Calculated properties

crystal & space group & functional & remark & maximum atomic magnetic moment μ_max [μB] & μ0M [T] & unsigned degree of spin polarisation at EF [%] & FM stabilisation energy against the most favourable competing order [meV per magnetic atom] \\
\hline
ZrSb & Cmcm & r2SCAN meta-GGA & the magnetic order is undecided & 0.08 & 0.03 & 28 & 0.0 \\